{"formula": "stannite Cu2CdGeTe4", "case": "+0.8% axial strain in the [001] direction", "xc": "PET-OMat-S+D3(BJ) (machine-learned potential)", "remark": "without LO-TO splitting", "highest phonon wavenumber at q = 0 (without LO–TO splitting) [1/cm]": 228}
{"formula": "B2 Ca1 Ge1 O6", "sg": "R-3", "xc": "HSE06", "computed smallest direct gap [eV]": 6.966}
{"formula": "rhombohedral graphite (C)", "sg": "R-3m", "case": "4 GPa", "xc": "r2SCAN+rVV10", "a-axis length [Å]": 2.450, "cell length c [Å]": 9.352, "mass density [g/cc]": 2.462, "mean nearest-neighbor separation [Å]": 1.414, "shortest C–neighbor distance in the first coordination shell [Å]": 1.414, "largest C–ligand distance in the first coordination shell [Å]": 1.414, "measured": "C (graphite β, rhombohedral, R-3m) at ambient pressure: a = 2.461, c = 10.061 Å (hexagonal axes); C (graphite, P63/mmc) at ambient pressure: density = 2.27 g/cm³ (293 K, crystal density)"}
{"formula": "C1 N1 P2 Ta4", "sg": "P-3m1", "xc": "HSE12", "D(E) averaged from about 0.2 eV below to about 0.2 eV above E_F [states/eV per atom]": 0.330}
{"formula": "At4 Cd1 Zn1", "sg": "P2221", "case": "+5.4% shear, axes [010] and [001]", "xc": "r²SCAN", "strain energy [meV per atom]": 3.598, "shear stress τ [GPa]": 0.484}
{"formula": "Ge1 Sn1", "sg": "C2/m", "xc": "PBEsol", "mean atomic volume [Å³ per atom]": 22.6}
{"formula": "Li1 P1 Ru1 Ti1", "sg": "F-43m", "xc": "LDA", "remark": "without LO-TO splitting", "highest phonon wavenumber at q = 0 (without LO–TO splitting) [1/cm]": 468}
{"formula": "Cu2 Ga2 S1 Te3", "sg": "C2", "xc": "HSE12s", "computed band gap [eV]": 1.65}
{"formula": "Bi2 O4 Sr3 Te2", "sg": "R-3m", "xc": "rVV10", "bulk elastic modulus [GPa]": 50}
{"formula": "Ba1 Mg1 Te2", "sg": "R-3m", "xc": "PBEsol", "lowest zone-centre optic mode frequency (negative when imaginary) [1/cm]": 82.51, "mean electronic dielectric constant ε_∞": 7.758, "average κ_L at room temperature [W/m-K]": 1.638, "in-plane (⊥ c) lattice thermal conductivity at room temperature [W/m-K]": 1.307, "c-axis phonon thermal conductivity κ_ph at room temperature [W/m-K]": 2.301, "directionally averaged lattice thermal conductivity at room temperature without isotope scattering [W/m-K]": 1.651}
{"formula": "Al6P5As", "sg": "C222", "case": "at 1 GPa", "xc": "WC", "computed band gap [eV]": 1.32}
{"formula": "B5P3BiSb", "sg": "R3m", "xc": "PBEsol", "formation energy [eV/atom]": 0.17}